Calculated properties

reaction Ru(C2H5)Cp(CO)2* + O* → Ru(C2H5)Cp(CO)* + CO2* on Ru(10-15) precovered with 5.9 O per nm², in-plane cell area 1.69 nm² / harmonic transition-state theory on RPBE//rev-vdW-DF2 (remark: the layer rearranges into a higher form than its reference, and a lower one may exist; the barrier may be far too high, as the path may not begin at the reactant's lowest pose; the search may have missed a lower arrangement of the layer; the barrier may be too low, as DFT didn't follow the whole path; DFT didn't follow the whole path; may be too fast, as any rise to the separated fragments isn't counted) / log10 of the forward rate constant in s⁻¹ at 200 °C, per site at unit coverages -3.7 / log10 of the forward rate constant in s⁻¹ at 300 °C, per site at unit coverages -0.8 / log10 of the forward rate constant in s⁻¹ at 400 °C, per site at unit coverages 1.2
the reaction CF2O* → CF2* + O* on Pt(111) / harmonic transition-state theory on r²SCAN+rVV10//rev-vdW-DF2 (remark: the same calculation in rev-vdW-DF2 missed its lab check on barriers) / lg(k_fwd/s⁻¹) at 200 °C -1.8 / lg(k_fwd/s⁻¹) at 300 °C 0.4 / lg(k_fwd/s⁻¹) at 400 °C 2.0 / common logarithm of the rate constant of the back reaction in s⁻¹ per site, at 300 °C and unit coverages 3.6 / log₁₀ of the surface reaction probability per collision from the gas phase at 300 °C -12.0
SiF2CH3* → SiFCH3* + F* on the Mo/Si-terminated (110) surface of tetragonal MoSi2 / harmonic transition-state theory on optB88-vdW//rev-vdW-DF2 (remark: the same calculation in rev-vdW-DF2 missed its lab check on barriers) / lg(k_fwd/s⁻¹) at 200 °C 6.2 / lg(k_fwd/s⁻¹) at 300 °C 7.4 / lg(k_fwd/s⁻¹) at 400 °C 8.2 / common logarithm of the rate constant of the back reaction in s⁻¹ per site, at 300 °C and unit coverages 11.7
reaction IrO(Cp)* → Ir(Cp)* + O* on Ir(211) / harmonic transition-state theory on r²SCAN+rVV10//rev-vdW-DF2 (remark: the same calculation in rev-vdW-DF2 missed its lab check on barriers; an adsorbate's ring lies on the surface, and has nearly left its metal) / lg(k_fwd/s⁻¹) at 200 °C 8.7 / lg(k_fwd/s⁻¹) at 300 °C 9.4 / lg(k_fwd/s⁻¹) at 400 °C 9.9
decomposition of adsorbed Rh(CH2CHCH)(CO)2 to adsorbed Rh(CO)2 and adsorbed CH2CHCH on the Rh(100) surface / harmonic transition-state theory on r²SCAN+rVV10//rev-vdW-DF2 (remark: the same calculation in rev-vdW-DF2 missed its lab check on barriers) / lg(k_fwd/s⁻¹) at 200 °C 11.0 / lg(k_fwd/s⁻¹) at 300 °C 11.4 / lg(k_fwd/s⁻¹) at 400 °C 11.6 / common logarithm of the rate constant of the back reaction in s⁻¹ per site, at 300 °C and unit coverages 8.4
CHC(C)O* dissociation into CCO* and CH* on the Al/Ru-terminated RuAl(110) surface / harmonic transition-state theory on RPBE//rev-vdW-DF2 / lg(k_fwd/s⁻¹) at 200 °C 11.8 / lg(k_fwd/s⁻¹) at 300 °C 12.0 / lg(k_fwd/s⁻¹) at 400 °C 12.2 / common logarithm of the rate constant of the back reaction in s⁻¹ per site, at 300 °C and unit coverages 3.1
splitting of chemisorbed AlH(CH3)2 into adsorbed Al(CH3)2 and a hydrogen adatom on Al-terminated Ni2Al3(10-11) / harmonic transition-state theory on rev-vdW-DF2 (remark: this method missed its lab check on barriers) / lg(k_fwd/s⁻¹) at 200 °C 6.3 / lg(k_fwd/s⁻¹) at 300 °C 7.3 / lg(k_fwd/s⁻¹) at 400 °C 8.0 / common logarithm of the rate constant of the back reaction in s⁻¹ per site, at 300 °C and unit coverages 8.0 / log₁₀ of the surface reaction probability per collision from the gas phase at 300 °C 0.0
reaction MoCp(CO)2(NO)* → Mo(cyclo[CCHCHCHCH])(CO)2(NO)* + H* on Mo(321) precovered with 10.8 O per nm², in-plane cell area 1.67 nm² / harmonic transition-state theory on RPBE//rev-vdW-DF2 (remark: the barrier may be too high, as the path starts above the reactants' lowest state; may be too fast, as any rise to the separated fragments isn't counted) / lg(k_fwd/s⁻¹) at 200 °C -4.3 / lg(k_fwd/s⁻¹) at 300 °C -1.3 / lg(k_fwd/s⁻¹) at 400 °C 0.8 / log10(s_r) at 300 °C, with s_r the reactive sticking coefficient without blocking by the layer -23.4